{"formula": "isolated slab with 6 metal-atom layers built from bulk P21/c HfO2 in the (-111) orientation", "case": "with 2 H2O taken up on each face, doped with 2 La for Hf and 1 O vacancy per 44 Å² cell, dopants in the outermost cation layer", "xc": "PBEsol on r2SCAN+rVV10 geometries", "remark": "the same calculation in r2SCAN+rVV10 missed its lab check; includes a lasting rearrangement of the host", "segregation energy from the film's middle (negative if favorable) [eV per La]": -1.135}
{"formula": "freestanding (110)-oriented rutile GeO2 (P42/mnm) film 6 cation layers thick", "case": "2×1 cell, bare, doped with 2 La for Ge and 1 O vacancy per 36 Å² cell, dopants in the second cation layer", "xc": "r2SCAN+rVV10", "remark": "this method missed its lab check", "segregation energy from the film's middle (negative if favorable) [eV per La]": -0.058}
{"formula": "isolated slab with 6 metal-atom layers built from bulk ferroelectric Pca21 ZrO2 in the (010) orientation", "case": "polar axis c, 2×1 cell, bare, doped with 1 La for Zr and 1 interstitial H per 54 Å² cell, dopants in the second cation layer", "xc": "r2SCAN on r2SCAN+rVV10 geometries", "remark": "the same calculation in r2SCAN+rVV10 missed its lab check; the doped film is only metastable with the dopants in the middle", "segregation energy from the film's middle (negative if favorable) [eV per La]": -0.520}
{"formula": "isolated slab with 6 metal-atom layers built from bulk ferroelectric Pca21 Hf0.5Zr0.5O2 in the (111) orientation", "case": "polar axis c, Hf and Zr in alternate planes, with 1 × (OH⁻ added on the positive face and H⁺ added on the negative face), doped with 1 La for Hf and 1 interstitial H per 45 Å² cell, dopants in the outermost cation layer at the polarization's positive face", "xc": "LDA on r2SCAN+rVV10 geometries", "remark": "the same calculation in r2SCAN+rVV10 missed its lab check", "segregation energy from the film's middle (negative if favorable) [eV per La]": -2.563}